Simulation summary

Ru3GaGe2 (P6/mmm) (P6/mmm order with 30% unlike pairs) was studied in r2SCAN+SOC, where its electronic DOS in a window of about ±0.4 eV centered on the Fermi energy equals 1.113 states/eV per atom.

Rh8Co (I4/mmm) (at 4 GPa) was studied in DFT (r2SCAN), where its cell length a equals 7.985 angstrom, its unit cell dimension c equals 3.766 angstrom, its density equals 12.20 g cm⁻³ and its average nearest-neighbor distance ⟨d_NN⟩ equals 2.636 angstrom.

HfSi2O6 (C222) (at 20 GPa) was studied in AM05, where its theoretical bandgap energy equals 2.07 eV.

Within hybrid DFT (HSE06), LiTiIrSn (F-43m) (on the lattice of LiHfIrSn) is found to have a theoretical minimum vertical band gap of 2.089 eV and a harmonic average of the effective mass of holes over crystal directions of 0.692 m_e.

Within DFT-PBEsol, Fe3IrN (Pm-3m) is found to have a stiffness matrix element C44 of 115.9 GPa, a largest atomic spin magnetic moment of 2.183 μB, a Hill-averaged Poisson ratio of 0.275, a longitudinal sound velocity v_l (polycrystalline) of 5.883 km s⁻¹, a v_t (polycrystal) of 3.278 km s⁻¹ and a Debye temperature derived from elastic moduli of 493.3 K.

Within TASK, PtNi4 (I4/mmm) is found to have an electronic DOS in a window of about ±0.2 eV centered on the Fermi energy of 1.417 states/eV per atom, a spin polarization around the Fermi energy of -79.42 % and a largest atomic spin magnetic moment of 0.811 μB.

Ca2LaIn9 (I4/mmm) (I4/mmm order with 56% unlike pairs) was studied in hybrid DFT (HSE06) (remark: doubtful: it includes the strain energy of another functional's geometry), where its ΔH_f equals -0.42 eV atom⁻¹.

Within DFT (LDA), La2CuN3 (Immm) is found to have a magnetic moment of 0.00 μ_B/atom.

Within DD-RSH-CAM, ZnH12TeO9 (R3) is found to have a theoretical minimum vertical band gap of 7.617 eV.

RbYbSe2 (P63/mmc) (on the lattice of KYbSe2) was studied in DFT-PBEsol (remark: 4f levels left out), where its theoretical minimum vertical band gap equals 2.634 eV.

Within mBEEF, V2PdCu (P4/mmm) (+3% shear strain between [001] and [110]) is found to have an electronic DOS in a window of about ±0.2 eV centered on the Fermi energy of 0.806 states/eV per atom, a Fermi-surface average of v_F of 3.361 10⁵ m/s, an E_strain of 4.516 meV per atom and a τ of 3.701 GPa.

C4N4O4Ge (P21/c) was studied in r2SCAN+D3(BJ), where its cell volume per atom equals 14.0 Å³ per atom.